| formula | symmetry | case | functional | result |
|---|---|---|---|---|
| ordered Zr0.5Ti0.5O2 | Cmmm | +2% uniaxial strain along [100] | DFT-PBEsol | distance from Zr to its farthest first-shell neighbor 2.110 Å; average transverse strain -0.331 % |
| C3 Ge2 Pb1 Si4 | P3m1 | - | rSCAN | DOS within ~0.2 eV of EF 0.135 states/eV per atom |